Relaxed structures from a DFT study of the gas-phase oxidative addition RhCl3 + Cl2 → RhCl5

They can include metastable forms and fragments. Learned potentials proposed many of the starting structures.

A free molecule (5 Cl and 1 Rh atoms, triplet), relaxed in ωB97X-D3(BJ):
6
pbc="F F F"
Rh 0.28 -0.074 0.153
Cl 0.447 0.923 -1.959
Cl 0.166 -0.275 2.323
Cl -1.771 -0.801 -0.191
Cl -0.343 2.183 0.098
Cl 1.221 -1.957 -0.424

A free molecule (5 Cl and 1 Rh atoms, singlet), relaxed in ωB97X-D3(BJ):
6
pbc="F F F"
Rh 0.11 0.238 0.17
Cl 0.852 0.288 -2.021
Cl 0.274 -0.286 2.284
Cl -1.79 -0.79 -0.222
Cl -0.82 2.21 0.299
Cl 1.375 -1.661 -0.509

The reactants' complex (5 Cl and 1 Rh atoms, singlet), relaxed in ωB97X-D3(BJ):
6
pbc="F F F"
Rh 0.427 -0.484 -0.234
Cl 0.747 0.756 -2.011
Cl -1.723 -0.859 -0.205
Cl 1.001 -2.411 -1.092
Cl -0.507 1.304 2.701
Cl 0.056 1.694 0.841
